DFT results

[MACE-MPA-0+D3(BJ) (machine-learned potential)] AuSe2NbO7 [Cmcm]: lowest zone-centre optic mode frequency (negative when imaginary) = -139.0 cm^-1